Q: What does PET-OMat-S (machine-learned potential) give for Pb2 Rh1 (I4/mcm)?
A: The formation energy is -0.06 eV/atom.

Q: What does r2SCAN give for Se substituting for Cl (4-fold site) in Rb3Cr2Cl9 (P63/mmc) (1 in 18)?
A: The lattice constant a is 7.061 Å, the lattice constant c is 17.83 Å, the mean distance from the doped site to its 2 nearest neighbours is 2.453 Å and the change in volume per atom is 1.044 %.

Task: estimate the PBE result for the (100) surface of HfNiSi2 (Pmn21) (7.7 Å film).
Answer: work function 4.14 eV

Q: What does PBEsol give for the (11-20) facet of Ca1 O2 Sr1 (P-6m2) (film thickness 5.1 Å)?
A: The ionization energy is 2.46 eV.

Q: What does PBEsol give for a Mn dopant on a Ni site (Mn$_{\mathrm{Ni}}$) in nickel monoaluminide (NiAl) (Cmmm) (6.25% Mn-doped, under +1.6% (110) epitaxial strain)?
A: The lattice constant a is 4.010 Å, the lattice constant b is 4.113 Å, the lattice constant c is 2.909 Å, the mean distance from the doped site to its 8 nearest neighbours is 2.492 Å and the change in volume per atom is 0.107 %.

Task: estimate the LDA result for the (100) surface of Ag5Cl3Br2 (Immm) (3.9 Å film) (remark: doubtful: it includes the strain energy of another functional's geometry).
Answer: surface energy 0.32 J/m2

Task: estimate the rev-vdW-DF2 result for AlB2-type tantalum diboride.
Answer: theoretical band gap 0.00 eV
Measurements on it find a band gap of 0 eV (metallic, no gap).

Task: estimate the PBEsol result for the (100) surface of Co2GeSi (P21) (4.5 Å film).
Answer: work function 4.61 eV

Task: estimate the PET-MAD-S 1.6 (machine-learned potential) result for the (110) facet of rock-salt tin monotelluride (film thickness 13.6 Å).
Answer: surface energy 0.24 J/m2

Q: What does PBE give for NaLi2CuTiSe4 (P-42m)?
A: The volume is 25.3 Å³/atom.

Q: What does PBE+D3(BJ) give for a neutral Se vacancy (site 3 of 4) in Ga2TeSe (P3m1) (48-atom cell)?
A: The mean outward shift of the defect site's first shell of neighbours is -0.246 Å and the largest shift of a host atom is 0.495 Å.

Task: estimate the PET-OMat-S (machine-learned potential) result for rock-salt lithium chloride.
Answer: bulk modulus 32 GPa
Experimentally, it has a bulk modulus of 29.8 GPa (rocksalt, 293 K).

Q: What does LDA give for the (010) facet of antimony tritelluride (Sb$_{2}$Te$_{3}$) (Immm) (film thickness 12.5 Å) (remark: doubtful)?
A: The density of states within about 0.2 eV of the Fermi level is 0.494 states/eV per atom.

Q: What does PBEsol give for Al1 In1 P2 (P-4m2)?
A: The theoretical widest gap near the Fermi level is 1.498 eV and the theoretical gap between filled and empty levels is 1.498 eV.
Measurements on Al0.5In0.5P (alloy, F-43m) find a smallest direct gap of 2.61 eV (film, 6e+17 carriers per cm³, p-type cladding layer in laser structure, photoreflectance).

Q: What does PBEsol give for Mo substituting for Ta in AlTaO4 (P2/c) (1 in 4) (remark: doubtful)?
A: The largest spin moment on one atom is 0.764 μB.

Q: What does PBE+D3(BJ) give for In1 S2 Se2 Ta1 (Pm)?
A: The volume is 23.4 Å³/atom.